{"compound": "rhombohedral CsRbAuCl", "space_group": "R3m", "method": "DFT-PBEsol", "mean atomic volume [Å^3/atom]": 40.3}
{"compound": "triclinic Mg2SiGePAs3", "space_group": "P1", "method": "DFT-HSE06", "mean atomic volume [Å^3/atom]": 23.3}
{"compound": "monoclinic Hf3ZrTaS6Se4", "space_group": "Cm", "method": "r2SCAN+D3(BJ)", "mean atomic volume [Å^3/atom]": 22.9}
{"compound": "tetragonal Ag2HgGeTe4", "space_group": "I-42m", "method": "PET-OMAD-S+D3(BJ) (machine-learned potential)", "mean atomic volume [Å^3/atom]": 30.3}